Computed values

InSbO4 (I41md) | hybrid DFT (HSE06) | computed band gap 2.21 eV
Na2FeAlO4 (P41) | r2SCANh | computed band gap 4.37 eV